Simulation summary

Within r²SCAN, SnNbHf₂S₈ (P2/m, No. 10) (+1% uniaxial strain along [001]) is found to have a calculated band gap of 0.0 eV.

Within HSE, InAuPd (I4mm, No. 107) (-2.25% uniaxial strain along [001]) is found to have a N(E) within ~0.2 eV of E_F of 0.275 states/eV per atom and a mean carrier speed at the Fermi energy of 13.36 10⁵ m/s.

Ge₆SSe₂Te₃ (C2/m, No. 12) (at 1.5 GPa) was studied in GGA-PBEsol, where its volume equals 23 Å^3/atom.

Within LDA, Te₂Se (P6₃mc, No. 186) (started as P63mc) is found to have a volume of 28 Å^3/atom.

Within GGA-PBEsol, CuIrWTi (Pm, No. 6) (on the lattice of TiWNiCu) is found to have a calculated band gap of 0.0 eV.

SnInCu (R3̄m, No. 166) was studied in WC+SOC, where its N(E) within ~0.2 eV of E_F equals 0.373 states/eV per atom.

Within HSE, Bi₃O (P6₃/mcm, No. 193) is found to have a ΔH_f of 0.0 eV atom⁻¹.

Within MACE-MPA-0 (machine-learned potential), Cu₂MgCaAs₂ (P3̄m1, No. 164) is found to have a shear modulus (VRH average) of 24.30 GPa, a VRH-averaged elastic modulus E of 64.26 GPa, a c11 of 136.0 GPa, a c12 of 59.73 GPa, a c13 of 38.03 GPa and a c33 of 58.90 GPa.

Within PBEsol+D3(BJ), ZnSr₂O₃ (P3̄m1, No. 164) is found to have a calculated lowest direct bandgap of 2.767 eV.

Within GGA-PBEsol, TaRuCo2 (P4/mmm) (-1.2% uniaxial strain along [100]) is found to have a N(E) within ~0.2 eV of E_F of 1.010 states/eV per atom, a mean carrier speed at the Fermi energy of 3.263 10⁵ m/s, a strain energy of 1.242 meV per atom and a σ_uniaxial (tensile > 0) of -2.650 GPa.

Within optB88-vdW, RuSnSr₂O₆ (C2/m, No. 12) is found to have a magnetic moment per atom of 0.2 Bohr magnetons per atom.

Within HSE, Ir₃Re (P6₃/mmc, No. 194) is found to have a volume of 14 Å^3/atom.

Cu2Cr3SbS8 (R-3m) was studied in r²SCAN, where its bulk modulus B_0 equals 92 GPa.

Ni₃Mo (P6₃/mmc, No. 194) was studied in vdW-DF-cx, where its N(E) within ~0.2 eV of E_F equals 1.052 states/eV per atom.

Al₂TeO₆ (P3̄1m, No. 162) was studied in HSE, where its m_e* equals 0.35 mₑ.

In₂Au₂Co (P3̄m1, No. 164) was studied in GGA-PBEsol, where its volume equals 19 Å^3/atom.